DFT results

formula  space group  case  functional  density of states within about 0.2 eV of the Fermi level [states/eV per atom]  mean Fermi velocity [10⁵ m/s]
monoclinic AlAgCu2  P2/m  fixed NiAgCu2 cell  DFT-LDA  0.276  9.243